Simulation summary

CaWO4 (space group I41/a), (101) surface, ending in CaO over O, from the bulk band edges by r2SCAN meta-GGA → ionization energy 6.43 eV
51R-silicon carbide, (01-12) surface plane, terminated by a half layer of Si<sub>2</sub>C<sub>2</sub>, with SiC (out of Si<sub>3</sub>C<sub>3</sub>), Si<sub>4</sub>C<sub>4</sub> (out of Si<sub>5</sub>C<sub>5</sub>), Si<sub>3</sub>C<sub>2</sub> (out of Si<sub>3</sub>C<sub>3</sub>) and Si<sub>2</sub>C<sub>2</sub> beneath, from the bulk band edges by HSE06 hybrid DFT → ionization energy 6.22 eV; vs experimental value: SiC (cubic, F-43m): ionisation energy 7 eV (photoemission threshold)
orthorhombic InAsSe<sub>3</sub> (space group Cmc2<sub>1</sub>), (010) surface plane, Se-terminated, with Se and As beneath, from the bulk band edges by HSE06 hybrid DFT → ionization energy 5.79 eV
monoclinic Ag<sub>2</sub>CdGeTe<sub>3</sub>Se (space group Cm), (010) surface plane, CdGeTeSe-terminated, with AgTe beneath, from the bulk band edges by HSE06 hybrid DFT → ionization energy 5.32 eV
triclinic Ni<sub>3</sub>Mo<sub>2</sub>O<sub>8</sub>(SeO<sub>3</sub>) (space group P-1), (001) surface plane, O-terminated, with 2 O beneath, from the bulk band edges by r2SCAN+U → ionization energy 7.24 eV
6H-zinc sulfide, (21-30) surface plane, ZnS-terminated, with ZnS beneath, from the bulk band edges by HSE06 hybrid DFT → ionization energy 6.91 eV; vs experimental value: ZnS (phase not stated): ionisation energy 7.5 eV (photothreshold)
orthorhombic aluminum titanate (Al<sub>2</sub>TiO<sub>5</sub>) (space group Cmc2<sub>1</sub>), (110) surface plane, terminated by 2 O, with O beneath, from the bulk band edges by r2SCAN meta-GGA → ionization energy 7.29 eV
Ir4Ge5 (space group P-4c2), (100) surface, ending in half a plane of Ge over Ge and Ge, from the bulk band edges by HSE06 hybrid DFT → ionization energy 4.61 eV
tetragonal Ga<sub>4</sub>SnSb<sub>2</sub>Se (space group I-42m), (101) surface plane, terminated by a half layer of Sn, with Ga beneath, from the bulk band edges by r2SCAN+rVV10 → ionization energy 4.55 eV
trigonal Sc<sub>2</sub>AlF<sub>9</sub> (space group P-3m1), (10-10) surface plane, terminated by a half layer of F, with AlF beneath, from the bulk band edges by HSE06 hybrid DFT → ionization energy 12.76 eV
orthorhombic BaFe<sub>2</sub>(P<sub>2</sub>O<sub>7</sub>)F<sub>2</sub> (space group Pmmn), (010) surface plane, terminated by a half layer of Fe, with O beneath, from the bulk band edges by HSE06 hybrid DFT → ionization energy 5.53 eV
tetragonal Ag<sub>2</sub>CdGeS<sub>4</sub> (space group I-42m), (101) surface plane, terminated by a half layer of Cd, with S beneath, from the bulk band edges by r2SCAN meta-GGA → ionization energy 5.67 eV
hexagonal rubidium magnesium chloride (RbMgCl<sub>3</sub>) (space group P6<sub>3</sub>/mmc), (10-11) surface plane, terminated by Rb (out of RbCl), with RbCl<sub>3</sub>, RbCl and Mg beneath, from the bulk band edges by HSE06 hybrid DFT → ionization energy 6.93 eV
triclinic Te<sub>2</sub>O<sub>3</sub>F<sub>2</sub> (space group P-1), (1-10) surface plane, O-terminated, with O and TeF beneath, from the bulk band edges by r2SCAN+rVV10 → ionization energy 6.69 eV
monoclinic CuGaTeSe (space group Cc), (110) surface plane, Te-terminated, with Ga beneath, from the bulk band edges by HSE06 hybrid DFT → ionization energy 5.30 eV
ZnNi9O10 (space group P-1), (110) surface, ending in Ni5O5 over ZnNi4O5, from the bulk band edges by r2SCAN+U → ionization energy 5.16 eV
triclinic Pb(AsF<sub>6</sub>)F (space group P-1), (011) surface plane, PbF-terminated, with F beneath, from the bulk band edges by HSE06 hybrid DFT → ionization energy 8.93 eV
monoclinic HfGe<sub>2</sub>O<sub>6</sub> (space group C2/c), (100) surface plane, O-terminated, with Ge, O and O beneath, from the bulk band edges by HSE06 hybrid DFT → ionization energy 9.42 eV
cubic Sc<sub>4</sub>C<sub>3</sub> (space group I-43d), (110) surface plane, terminated by a half layer of C, with C and Sc beneath, from the bulk band edges by HSE06 hybrid DFT → ionization energy 3.67 eV
monoclinic YNMO (Y<sub>2</sub>NiMnO<sub>6</sub>) (space group P2<sub>1</sub>/c), (10-1) surface plane, O-terminated, with O and O beneath, from the bulk band edges by r2SCAN+U → ionization energy 6.03 eV
Bi2TeO6 (space group Cmce), (110) surface, ending in O over Bi, from the bulk band edges by r2SCAN meta-GGA → ionization energy 7.10 eV
spinel MnSc<sub>2</sub>Se<sub>4</sub>, (110) surface plane, terminated by a half layer of Se, with a half layer of Sc, a half layer of Se and MnScSe<sub>2</sub> beneath, from the bulk band edges by r2SCAN meta-GGA → ionization energy 5.93 eV
cubic YSc<sub>3</sub>O<sub>6</sub> (space group Ia-3), (201) surface plane, O-terminated, with ScO, Sc and 4 O beneath, from the bulk band edges by r2SCAN meta-GGA → ionization energy 5.57 eV
triclinic GaS<sub>2</sub> (space group P-1), (11-1) surface plane, S-terminated, with Ga beneath, from the bulk band edges by HSE06 hybrid DFT → ionization energy 6.75 eV
monoclinic BiInS<sub>3</sub> (space group P2<sub>1</sub>/m), (001) surface plane, S-terminated, with Bi beneath, from the bulk band edges by r2SCAN+rVV10 → ionization energy 6.23 eV
rhombohedral tribarium tungstate (Ba<sub>3</sub>WO<sub>6</sub>) (space group R-3), (21-34) surface plane, Ba-terminated, with Ba<sub>2</sub>O<sub>6</sub> beneath, from the bulk band edges by HSE06 hybrid DFT → ionization energy 5.03 eV
monoclinic TaVO<sub>5</sub> (space group P2<sub>1</sub>/c), (100) surface plane, O-terminated, with V and O beneath, from the bulk band edges by HSE06 hybrid DFT → ionization energy 9.55 eV
BaS2O7 (space group P-1), (101) surface, ending in O over O, from the bulk band edges by r2SCAN meta-GGA → ionization energy 8.12 eV
monoclinic Ba<sub>3</sub>Si<sub>2</sub>As<sub>4</sub> (space group C2/c), (010) surface plane, Ba-terminated, with Ba and 2 As beneath, from the bulk band edges by r2SCAN+rVV10 → ionization energy 3.36 eV
Sr3Si2As4 (space group C2/c), (11-1) surface, ending in SrAs over Sr, from the bulk band edges by HSE06 hybrid DFT → ionization energy 2.91 eV
AgCuIn2Se4 (space group I-4), (101) surface, ending in Ag over Se, from the bulk band edges by r2SCAN+rVV10 → ionization energy 5.20 eV
Ba4Fe3Se10 (space group P21/c), (001) surface, ending in Se over Ba, from the bulk band edges by r2SCAN+rVV10 → ionization energy 3.59 eV